As dangling bond with one As, one Ga and one In back-bond near the Al2O3/As-terminated In0.5Ga0.5As(001) interface, 1.4 Å into the In0.5Ga0.5As from interface 2, the lower As-terminated (001) face of In0.5Ga0.5As against Al2O3, total charge +1, reaction: As-H + H in a bond of the channel → bare As + H2; HSE06 (remark: one path at one site in one model; the bonds that change differ from those named; an end point may not be fully relaxed; the reactants have a lower arrangement; not checked against measurements); relative IS energy (reference: neutral dangling bond alone + H2 gas + hole at E_v of In0.5Ga0.5As) -0.49 eV